Computed values

* clean Ru(0001) surface versus an a-HfO2 surface with 6.7 OH groups per nm², initial uptake of tetrakis(dimethylamido)hafnium after the inhibitor C6H6 (100 Pa; a layer with a one-molecule gap in each cell wherever it stays), at 10 Pa precursor: transition-state theory on optB88-vdW//r²SCAN+rVV10 (no better than guessing on published processes) (remark: r2SCAN+rVV10 missed its lab check on sticking probabilities; first steps on ideal surfaces, not a film's selectivity; one patch of a glass that a learned potential made; the limits are for a further step that takes 1 s or no time; this approach missed its lab check on selectivity; uptake on Ru(0001) is rough) lower limit of log10 of the uptake rate on Ru(0001) over that on HfO2 (150 °C) -6.2, upper limit of log10 of the uptake rate on Ru(0001) over that on HfO2 (150 °C) -3.7